Computed values

Crystal	Symmetry	System	Functional	Result
CsSO3F	R3m	-	DFT-HSE06	magnetic moment 0.00 μB per atom
pyrite-type PtP2	-	-	DFT-r2SCAN	magnetic moment 0.00 μB per atom
Cs3Au5Zn	P4/mmm	nonmagnetic calculation	DFT-PBE	enthalpy of formation -0.17 eV/atom
InCrO3	Pnma	-	r2SCAN+rVV10	magnetic moment 0.00 μB per atom